First-principles data

interstitial C near the interface of Al2O3 on 4H-SiC(0001), 5.4 Å into the 4H-SiC from interface 2, the C face, (000-1), of 4H-SiC against Al2O3, bonded to 1 C + 2 Si at charge +2, bonded to 4 Si at charge -2 / HSE06 (remark: one site in one model; this method missed its lab check) / isotropic C-13 hyperfine parameter of the atom with the largest spin population, charge 0: 13.4 MHz
defect complex of C_O and F near the interface of amorphous HfO2 on amorphous InGaZnO4, d_int = 6.1 Å (in a-InGaZnO4, from interface #1) / HSE06 (remark: one site in one model; this method missed its lab check) / isotropic C-13 hyperfine parameter of the atom with the largest spin population, charge +4: 552.3 MHz
defect complex of C_O and H near the interface of amorphous Al2O3 on amorphous InGaZn4O7, d_int = 0.3 Å (in a-Al2O3, from interface #1) / HSE06 (remark: one site in one model; this method missed its lab check) / isotropic C-13 hyperfine parameter of the atom with the largest spin population, charge 0: 61.7 MHz
Si vacancy near the interface of a SiO2 layer on 4H-SiC(1-100), on the 4H-SiC side, 3.8 Å from interface 2, site with 4 C nearest neighbors / HSE06 (remark: one site in one model; this method missed its lab check) / isotropic C-13 hyperfine parameter of the atom with the largest spin population, charge -1: 39.5 MHz
defect complex of C_O and H near the interface of amorphous Al2O3 on amorphous InGa3Zn2O8, d_int = 5.9 Å (in a-InGa3Zn2O8, from interface #1) / HSE06 (remark: one site in one model; the passivant doesn't stay bonded at the defect; this method missed its lab check) / isotropic C-13 hyperfine parameter of the atom with the largest spin population, charge +4: 107.2 MHz